First-principles data

4H-germanium [No. 194], neutral interstitial Cu, 32-site supercell / DFT-PBEsol / largest shift of a host atom: 0.038 Å
Cu3 Se2 (100) [No. 113], slab thickness = 12.5 Å / rVV10 / work function: 5.58 eV
N2 Nb1 Ta1 [No. 187] / PET-MAD-S 1.6 (machine-learned potential) / formation energy: -1.31 eV per atom
HfTi2NbN4 [P3m1] / DFT-PBE / density of states within about 0.4 eV of the Fermi level: 0.398 states/eV per atom